Simulation summary

Crystal, Space group, System, Theory, Result
W3VS7Se, Pm, -, HSE06+D3(BJ), density of states within about 0.4 eV of the Fermi energy 0.198 states/eV per atom
LaSnO, P4/nmm, -, TM, density of states within about 0.4 eV of the Fermi energy 0.256 states/eV per atom
IrCo7, Fm-3m, "neutral point defect Ir_Co (next to 12 Co), 32-atom supercell", HISS, density of states within about 0.4 eV of the Fermi energy 0.232 states/eV per atom; spin polarisation near the Fermi level -41.41 %; maximum local spin moment 2.209 μ_B
Ti2ZnN, P6_3/mmc, -, optB88-vdW, density of states within about 0.4 eV of the Fermi energy 0.573 states/eV per atom
Fe6AlGe, P-6m2, "neutral point defect Al_Fe (site 2 of 2), 24-atom supercell", vdW-DF-cx, density of states within about 0.4 eV of the Fermi energy 0.823 states/eV per atom; spin polarisation near the Fermi level -31.62 %; net spin magnetic moment per cell 35.53 μ_B; maximum local spin moment 2.211 μ_B
CaZn3Ga, I4mm, "point defect Pb_Ga, 1 in every 5 substituted", AM05, density of states within about 0.4 eV of the Fermi energy 0.392 states/eV per atom
Pt5SSe8Te, P3m1, "neutral Pt vacancy (site 5 of 5), 45-atom cell", MS-PBEl, density of states within about 0.4 eV of the Fermi energy 0.263 states/eV per atom
Ti5MoCu2, I4/mmm, "neutral point defect V_Ti (next to 2 Cu, 4 Mo and 8 Ti), 32-atom supercell", BEEF-vdW, density of states within about 0.4 eV of the Fermi energy 1.344 states/eV per atom
Sc4TiAl3, P4/mmm, "point defect Hf_Sc, 1 in every 16 substituted", DFT-r2SCAN, density of states within about 0.4 eV of the Fermi energy 0.495 states/eV per atom; spin polarisation near the Fermi level -3.94 %; net spin magnetic moment per cell 14.13 μ_B; maximum local spin moment 1.953 μ_B
Ti3Ir2Ge3, P-62m, "Si substituting for Ge, 1 in 9", r2SCAN+D3(BJ), density of states within about 0.4 eV of the Fermi energy 0.564 states/eV per atom
Ba2Au4Ga3Sb, C222, -, HSE12s, density of states within about 0.4 eV of the Fermi energy 0.424 states/eV per atom
Pt2CuAl, I4/mmm, "neutral point defect V_Cu, 32-atom supercell", r2SCAN+SOC, density of states within about 0.4 eV of the Fermi energy 0.273 states/eV per atom
BaBi4O6Cl2, I4/mmm, "neutral point defect V_Bi (site 1 of 2), 26-atom supercell", vdW-DF2, density of states within about 0.4 eV of the Fermi energy 0.747 states/eV per atom
CaY3Ag4, P4/mmm, -, TM, density of states within about 0.4 eV of the Fermi energy 0.756 states/eV per atom
Ti3SnN, Cmcm, "point defect Mo_Ti (15-fold site), 1 in every 18 substituted", DFT-HSE06, density of states within about 0.4 eV of the Fermi energy 0.419 states/eV per atom
L12 TiAl3, Pm-3m, "In substituting for Ti, 1 in 8", WC, density of states within about 0.4 eV of the Fermi energy 0.546 states/eV per atom